1. hexagonal La2O3 (P-3m1), Co on La's site, charge -1, spin 3/2, about C3v symmetry, nucleus: La with 7 O at 2.33 to 2.81 Å, 3.3 Å from the atom with the most spin, mean of 3 alike: hybrid DFT (HSE06) (remark: hardly checked against measurements for such a metal; the isotropic part lacks core polarization) isotropic hyperfine constant a_iso of ¹³⁹La 0.06 MHz, axial component T of the ¹³⁹La A-tensor (A∥ = a_iso + 2T) 0.27 MHz